Computed values

According to PET-OMAD-S (machine-learned potential), tetragonal In<sub>2</sub>S<sub>2</sub>Te (I4<sub>1</sub>md) has a volume of 30.9 Å^3/atom.
According to r²SCAN, hexagonal Ca<sub>3</sub>BAsO<sub>3</sub> (P6<sub>3</sub>/mmc) has a volumetric mass density of 3.125 g/cm3, an average nearest-neighbour interatomic distance of 1.966 Å, a unit cell dimension a of 5.072 Å, a c of 12.12 Å and a mean As-site bond distance (CN = 8) of 3.154 Å.
According to GGA-PBEsol, tetragonal IrWO<sub>5</sub> (I4mm) (remark: doubtful) has a volume of 17.5 Å^3/atom.
According to r²SCAN, orthorhombic TiVNb<sub>2</sub>N<sub>2</sub> (Imm2) has a volume of 12.8 Å^3/atom.
At the GGA-PBEsol level, rhombohedral Mg<sub>3</sub>Nb<sub>2</sub>O<sub>8</sub> (R-3m) (remark: doubtful) shows a direction-averaged hole mass m<sub>h</sub> (harmonic mean) of 2.424 m0.
At the HSE12s level, hexagonal CaPt<sub>6</sub>B<sub>2</sub> (P6/mmm) shows a theoretical band gap of 0.00 eV.
According to PET-OMAD-S (machine-learned potential), trigonal HfNb<sub>3</sub>Ru<sub>2</sub>N<sub>6</sub> (P3m1) has an E<sub>f</sub> of -0.63 eV per atom.
According to PET-OMat-S (machine-learned potential), monoclinic Si<sub>3</sub>C (C2/m) has a minimum optical phonon frequency ω<sub>min</sub> at the Γ point (imaginary modes negative) of 92.18 1/cm.
According to MACE-MPA-0 (machine-learned potential), orthorhombic CoB (Pnma) (+4.5% shear strain between [001] and [010]) has an E<sub>strain</sub> of 9.041 meV per atom and a shear stress τ of 8.283 GPa.
At the TM level, Ti4CoP (I422) shows an electronic DOS in a window of about ±0.2 eV centered on the Fermi energy of 1.289 states/eV per atom.
According to SevenNet-l3i5 (machine-learned potential), rhombohedral Pd<sub>3</sub>Co<sub>2</sub>CuIn<sub>6</sub> (R-3) has a VRH shear modulus G of 12.13 GPa, an E<sub>VRH</sub> of 34.72 GPa, an elastic stiffness coefficient c<sub>11</sub> of 86.87 GPa, an elastic stiffness coefficient c<sub>12</sub> of 83.28 GPa, an elastic stiffness coefficient c<sub>13</sub> of 74.49 GPa and an elastic stiffness coefficient c<sub>33</sub> of 116.5 GPa.
At the PET-OMat-S (machine-learned potential) level, cubic NiRh<sub>3</sub>Al<sub>8</sub> (Pm-3m) shows a minimum optical phonon frequency ω<sub>min</sub> at the Γ point (imaginary modes negative) of 106.3 1/cm.